DFT results

## C2Cl3N (Cmc2_1, orthorhombic), P = 3 GPa
HISS results
CBM effective mass: 1.04 m_e